First-principles data

w-AlN, carbon replacing nitrogen paired with calcium replacing aluminum, charge +4, C1 symmetry, atom: the defect's C, with 1 N and 2 Al as neighbours by DFT-r2SCAN => single-atom spring constant k_max along the stiffest direction with all other atoms clamped 121.0 eV/Å², intermediate principal value of the onsite force-constant tensor Φ_ii (all other atoms clamped) 4.68 eV/Å², on-site IFC (softest axis, other atoms fixed) 4.30 eV/Å²
4H-SiC (space group P63mc), titanium replacing silicon paired with nitrogen at an interstitial site, 4H polytype, charge 0, Cs symmetry, atom: the defect's N, with 1 C, 1 Si and 1 Ti as neighbours by DFT-r2SCAN => single-atom spring constant k_max along the stiffest direction with all other atoms clamped 67.4 eV/Å², intermediate principal value of the onsite force-constant tensor Φ_ii (all other atoms clamped) 22.1 eV/Å², on-site IFC (softest axis, other atoms fixed) 5.94 eV/Å²
hexagonal GaN, aluminum replacing gallium paired with a native nitrogen interstitial, charge +1, Cs symmetry, atom: the defect's N, with 1 N, 1 Al and 1 Ga as neighbours by DFT-r2SCAN => single-atom spring constant k_max along the stiffest direction with all other atoms clamped 63.2 eV/Å², intermediate principal value of the onsite force-constant tensor Φ_ii (all other atoms clamped) 18.4 eV/Å², on-site IFC (softest axis, other atoms fixed) 4.14 eV/Å²